First-principles data

[r2SCAN] ZnCd5SeTe5 (Cm), neutral Se interstitial, 36 atoms per supercell, pure elements as reference: E_form = 0.49 eV